Computed values

tetragonal ZnCu3Zr8 (P4/mmm); r2SCAN; spectral reflectance R(λ) at 450 nm 61 %; spectral reflectance R(λ) at 550 nm 57 %; spectral reflectance R(λ) at 633 nm 56 %; spectral reflectance R(λ) at 650 nm 57 %
tetragonal GaIr4La2Sb3 (P-4m2); r2SCAN; spectral reflectance R(λ) at 450 nm 43 %; spectral reflectance R(λ) at 550 nm 42 %; spectral reflectance R(λ) at 633 nm 44 %; spectral reflectance R(λ) at 650 nm 45 %
Cs2RbZnF6 (Fm-3m); r2SCAN; spectral reflectance R(λ) at 450 nm 19 %; spectral reflectance R(λ) at 550 nm 7 %; spectral reflectance R(λ) at 633 nm 4 %; spectral reflectance R(λ) at 650 nm 4 %
orthorhombic Mo5W6V (Immm); r2SCAN; spectral reflectance R(λ) at 450 nm 55 %; spectral reflectance R(λ) at 550 nm 55 %; spectral reflectance R(λ) at 633 nm 56 %; spectral reflectance R(λ) at 650 nm 57 %
tetragonal SnLa5Se4 (I4/m); r²SCAN+rVV10; spectral reflectance R(λ) at 450 nm 27 %; spectral reflectance R(λ) at 550 nm 29 %; spectral reflectance R(λ) at 633 nm 30 %; spectral reflectance R(λ) at 650 nm 30 %
TaNb2 (Cmmm); r2SCAN; spectral reflectance R(λ) at 450 nm 52 %; spectral reflectance R(λ) at 550 nm 47 %; spectral reflectance R(λ) at 633 nm 51 %; spectral reflectance R(λ) at 650 nm 53 %
Ag5Au6Ga (Cmmm); r2SCAN; spectral reflectance R(λ) at 450 nm 49 %; spectral reflectance R(λ) at 550 nm 76 %; spectral reflectance R(λ) at 633 nm 87 %; spectral reflectance R(λ) at 650 nm 88 %
orthorhombic Ga3AgY2 (Fmmm); r2SCAN; spectral reflectance R(λ) at 450 nm 46 %; spectral reflectance R(λ) at 550 nm 43 %; spectral reflectance R(λ) at 633 nm 52 %; spectral reflectance R(λ) at 650 nm 54 %
orthorhombic Al2NiEr (Cmcm); r2SCAN; spectral reflectance R(λ) at 450 nm 53 %; spectral reflectance R(λ) at 550 nm 53 %; spectral reflectance R(λ) at 633 nm 56 %; spectral reflectance R(λ) at 650 nm 57 %
tetragonal PtZr2Hf (P4/mmm); r2SCAN; spectral reflectance R(λ) at 450 nm 52 %; spectral reflectance R(λ) at 550 nm 64 %; spectral reflectance R(λ) at 633 nm 65 %; spectral reflectance R(λ) at 650 nm 65 %
tetragonal Zn5Cu2NbTi2 (P4/mbm); r2SCAN; spectral reflectance R(λ) at 450 nm 53 %; spectral reflectance R(λ) at 550 nm 56 %; spectral reflectance R(λ) at 633 nm 60 %; spectral reflectance R(λ) at 650 nm 60 %
trigonal AlCrV (P3m1); r2SCAN; spectral reflectance R(λ) at 450 nm 53 %; spectral reflectance R(λ) at 550 nm 56 %; spectral reflectance R(λ) at 633 nm 50 %; spectral reflectance R(λ) at 650 nm 50 %
trigonal Am2PuO6 (P-3m1); r²SCAN+U; spectral reflectance R(λ) at 450 nm 15 %; spectral reflectance R(λ) at 550 nm 11 %; spectral reflectance R(λ) at 633 nm 8 %; spectral reflectance R(λ) at 650 nm 11 %
tetragonal ReHfNa2O6 (I4/m); r2SCAN; spectral reflectance R(λ) at 450 nm 16 %; spectral reflectance R(λ) at 550 nm 9 %; spectral reflectance R(λ) at 633 nm 4 %; spectral reflectance R(λ) at 650 nm 4 %
tetragonal Ga2In2Zn (P4/mbm); r2SCAN; spectral reflectance R(λ) at 450 nm 88 %; spectral reflectance R(λ) at 550 nm 88 %; spectral reflectance R(λ) at 633 nm 88 %; spectral reflectance R(λ) at 650 nm 88 %
tetragonal Au2CuMn (I4/mmm); r2SCAN; spectral reflectance R(λ) at 450 nm 59 %; spectral reflectance R(λ) at 550 nm 58 %; spectral reflectance R(λ) at 633 nm 62 %; spectral reflectance R(λ) at 650 nm 62 %
tetragonal HfMgSc2N (P4/mmm); r2SCAN; spectral reflectance R(λ) at 450 nm 48 %; spectral reflectance R(λ) at 550 nm 46 %; spectral reflectance R(λ) at 633 nm 48 %; spectral reflectance R(λ) at 650 nm 49 %
orthorhombic ZnAuRhMg (Pmmm); r2SCAN; spectral reflectance R(λ) at 450 nm 47 %; spectral reflectance R(λ) at 550 nm 51 %; spectral reflectance R(λ) at 633 nm 54 %; spectral reflectance R(λ) at 650 nm 54 %
TiSnSe2 (P63/mmc); r2SCAN; spectral reflectance R(λ) at 450 nm 34 %; spectral reflectance R(λ) at 550 nm 52 %; spectral reflectance R(λ) at 633 nm 50 %; spectral reflectance R(λ) at 650 nm 49 %
cubic Cu4Ni4Ca3 (I-43m); r2SCAN; spectral reflectance R(λ) at 450 nm 56 %; spectral reflectance R(λ) at 550 nm 57 %; spectral reflectance R(λ) at 633 nm 60 %; spectral reflectance R(λ) at 650 nm 60 %
La2Pd4CuAl3 (P-4m2); r2SCAN; spectral reflectance R(λ) at 450 nm 52 %; spectral reflectance R(λ) at 550 nm 54 %; spectral reflectance R(λ) at 633 nm 61 %; spectral reflectance R(λ) at 650 nm 63 %
tetragonal La5P4S (I4/mmm); r²SCAN+rVV10; spectral reflectance R(λ) at 450 nm 28 %; spectral reflectance R(λ) at 550 nm 30 %; spectral reflectance R(λ) at 633 nm 31 %; spectral reflectance R(λ) at 650 nm 31 %
hexagonal zirconium(IV) telluride (ZrTe2) (P63mc); r²SCAN+rVV10; spectral reflectance R(λ) at 450 nm 25 %; spectral reflectance R(λ) at 550 nm 29 %; spectral reflectance R(λ) at 633 nm 47 %; spectral reflectance R(λ) at 650 nm 49 %
monoclinic Bi2RhLa (C2/c); r²SCAN+rVV10; spectral reflectance R(λ) at 450 nm 48 %; spectral reflectance R(λ) at 550 nm 49 %; spectral reflectance R(λ) at 633 nm 50 %; spectral reflectance R(λ) at 650 nm 50 %
BaRuSn4 (I4/mcm); r2SCAN; spectral reflectance R(λ) at 450 nm 44 %; spectral reflectance R(λ) at 550 nm 36 %; spectral reflectance R(λ) at 633 nm 36 %; spectral reflectance R(λ) at 650 nm 36 %
orthorhombic Au2LaSrGe2 (Imm2); r2SCAN; spectral reflectance R(λ) at 450 nm 35 %; spectral reflectance R(λ) at 550 nm 44 %; spectral reflectance R(λ) at 633 nm 52 %; spectral reflectance R(λ) at 650 nm 53 %
monoclinic Ga4Zn3Ag (C2/m); r2SCAN; spectral reflectance R(λ) at 450 nm 87 %; spectral reflectance R(λ) at 550 nm 85 %; spectral reflectance R(λ) at 633 nm 83 %; spectral reflectance R(λ) at 650 nm 83 %
monoclinic manganese aluminum germanide (MnAlGe) (Cm); r2SCAN; spectral reflectance R(λ) at 450 nm 56 %; spectral reflectance R(λ) at 550 nm 54 %; spectral reflectance R(λ) at 633 nm 54 %; spectral reflectance R(λ) at 650 nm 55 %
orthorhombic RuWTa3 (Cmcm); r2SCAN; spectral reflectance R(λ) at 450 nm 60 %; spectral reflectance R(λ) at 550 nm 61 %; spectral reflectance R(λ) at 633 nm 62 %; spectral reflectance R(λ) at 650 nm 61 %
orthorhombic In4Au2Pr (Pnma); r2SCAN; spectral reflectance R(λ) at 450 nm 66 %; spectral reflectance R(λ) at 550 nm 63 %; spectral reflectance R(λ) at 633 nm 62 %; spectral reflectance R(λ) at 650 nm 62 %
orthorhombic Ni3Fe (Pmmn); r2SCAN; spectral reflectance R(λ) at 450 nm 68 %; spectral reflectance R(λ) at 550 nm 71 %; spectral reflectance R(λ) at 633 nm 66 %; spectral reflectance R(λ) at 650 nm 65 %
long-period superstructure ε-SnCu3; r2SCAN; spectral reflectance R(λ) at 450 nm 61 %; spectral reflectance R(λ) at 550 nm 57 %; spectral reflectance R(λ) at 633 nm 50 %; spectral reflectance R(λ) at 650 nm 50 %